First-principles data

Formula, Space group, Case, Method, Result
CaGd2Te4, "C2/m, monoclinic", -, r2SCAN+rVV10, volume 35 Å³ per atom
TiSBr(013) slab, "Pmmn, orthorhombic", -, r2SCAN+rVV10, work function 5.2 eV
CaSc2Te4, C2/m, -, DFT (r2SCAN), shear modulus 23 GPa; Young's modulus 56 GPa
Zn3GaO4, I-42m, -, DFT (r2SCAN), formation energy -1.6 eV per atom
Ag2CrO2, P-3m1, "temperature: 300, mass of: Ag, mass: 300.0", "Boltzmann equation in r2SCAN, with Ag's mass set to 300", "mean width of the phonons, as a share of their frequency, at 300 K by the Boltzmann equation in r2SCAN, with one element's mass changed 2.12 %; share of the lattice thermal conductivity that is tunnelling between modes at 300 K by the Boltzmann equation in r2SCAN, with one element's mass changed 0.36 %; share of the heat-carrying phonons' scattering that is by four-phonon collisions at 300 K by the Boltzmann equation in r2SCAN, with one element's mass changed 9.1 %; free path beyond which half of the heat is carried at 300 K by the Boltzmann equation in r2SCAN, with one element's mass changed 35.5 nm"
Mn6CoOs, Cmmm, (021) surface, DFT (r2SCAN), surface energy 2.1 J/m²
Ag2ZnSiTe4, "I-42m, tetragonal", -, Boltzmann equation in r2SCAN+rVV10, "share of the lattice thermal conductivity that is tunnelling between modes at 300 K by the Boltzmann equation in r2SCAN 8.78 %; ratio of the best direction's lattice thermal conductivity to the worst's at 300 K by the Boltzmann equation in r2SCAN 1.51; lattice thermal conductivity in its worst direction at 300 K by the Boltzmann equation in r2SCAN 0.91 W/(m K); mean width of the phonons, as a share of their frequency, at 300 K by the Boltzmann equation in r2SCAN 4.06 %; mean lattice thermal conductivity at 300 K by the Boltzmann equation in r2SCAN 1.22 W/(m K)"
ScTa4C5, "R-3m, rhombohedral", -, "r2SCAN, intrinsic part, bands filled at 300 K", spin Hall conductivity in r2SCAN with the spin along its own flow 154 ħ/e S/cm; spin Hall conductivity in r2SCAN -52 ħ/e S/cm
Ca3SiO5, P63mc, -, DFT (r2SCAN), lattice thermal conductivity in r2SCAN at 300 K in the best direction 3.58 W/(m K)
MgSb2O4, P42/mbc, -, hybrid DFT (HSE06), calculated least direct gap 3.42 eV; calculated band gap with spin-orbit coupling 3.40 eV
cryolite-type sodium hexafluoroscandate, -, -, DFT (r2SCAN), calculated band gap 8.0 eV
Pd7Au(110) slab, "Fm-3m, cubic", -, DFT (r2SCAN), surface energy 1.7 J/m²